At the optB88-vdW level, the (100) surface of D022 NbAl3 (space group I4/mmm) (5.7 Å film) shows a work function φ of 4.56 eV.